Calculated properties

crystal; space group; system; method; remark; result
the aqueous cleavage of the B-O bond of B(OH)2-OSi(OH)3 (a cluster model of borosilicate glass) by HF; -; 1 further explicit water, etchant at 1 mol/L, associative path; DLPNO-CCSD(T)/CBS//B3LYP-D4 plus ωB97M-V/SMD solvation; "this method missed its lab check; the change with temperature is unreliable"; log10 of the reaction rate per bond in 1/s from the Eyring equation at 80 °C with 1 M etchant 0.4
cubic gallium monophosphide; -; Au replacing Ga, charge -1, spin 1/2, about Cs symmetry, nucleus: P with 4 Ga at 2.36 to 2.38 Å, 7.69 Å from the atom with the most spin, mean of 2 alike; r2SCAN on HSE06 geometries; the isotropic part lacks core polarization; "A_iso(³¹P) 35.4 MHz; ³¹P dipolar HFC A_dip (A∥ = A_iso + 2A_dip) 9.57 MHz"
low quartz (silicon(IV) oxide); -; S–Sn complex (S_O–Sn_Si), charge +3, spin 1/2, about C1 symmetry, nucleus: O with 1 S at 1.55 Å and 1 Si at 1.74 Å, 1.55 Å from the atom with the most spin; DFT-HSE06; -; p-projected spin magnetization within the atom's PAW sphere 0.120 electrons
layered hexagonal AlN co-doped with 6.25 cat% Mg and 2.08 cat% Mo, held flat; -; fully relaxed, single Al44Mg3MoN48 SQS; DFT (LDA); not checked against measurements; ΔE vs. wurtzite (B4) 133.9 meV per formula unit
β-Ga2O3; C2/m; C on O's site next to Zr on Ga's site, charge -1, on the Ga site with 6 O at 1.94 to 2.08 Å and the O site with 4 Ga at 1.87 to 2.08 Å, atom: Ga with 1 C at 1.93 Å and 5 O at 1.93 to 2.46 Å, 1.9 Å from the defect; DFT-r2SCAN; -; "net Bader charge on Ga in the ground state 1.77 e; Ga Bader charge variation ΔQ with respect to the perfect lattice -0.23 e"
a-InGaZnO (In:Ga:Zn = 3:2:1); -; "In atom (bonded to 5 O; 2.48 Å from the defect) at an O vacancy (charge 0; the missing O was bonded to 1 In, 1 Ga and 1 Zn; nearest metals Zn at 1.5 Å, Ga at 1.7 Å, In at 2.5 Å, In at 3.1 Å and Ga at 3.4 Å)"; DFT-r2SCAN; "not checked against measurements; a learned potential made the glass; with the core hole its sign may differ"; "initial-state indium 1s core-electron binding energy minus its mean value in the film without defects 0.43 eV; change in the atom's initial-state In 1s binding energy on introducing the defect 0.29 eV"
elementary step AlH3(N(CH3)3)(ads) → AlH3(ads) + N(CH3)3(ads) on Rh(111) bearing a F precoverage of 9.9 nm⁻²; -; 1.01 nm² surface supercell; rev-vdW-DF2; "this method missed its lab check on clean surfaces' barriers; the clean surface was searched harder than the layer"; TS energy shift, covered minus clean surface, gas-referenced 1.23 eV
Ge dangling bond (Ge_3≡Ge•) with added Cl near the GeO2/Ge(001) interface; -; 1.5 Å on the germanium side of interface no. 2; DFT-HSE06; "one site in one model; the site was built around H, so may be tight; a lower structure may be missing; not checked against measurements"; "binding energy of Cl relative to a free Cl atom (positive if bound), charge state 0 before and after binding 2.64 eV; binding energy relative to an isolated Cl atom with the Fermi level at the Ge valence band maximum (positive = bound) 2.64 eV; chlorine binding energy referenced to the free atom for a Fermi level in the middle of the germanium band gap (positive when bound) 2.33 eV; binding energy referenced to a single Cl atom in vacuum (n-type limit with E_F at the Ge CBM, positive for exothermic binding) 2.00 eV"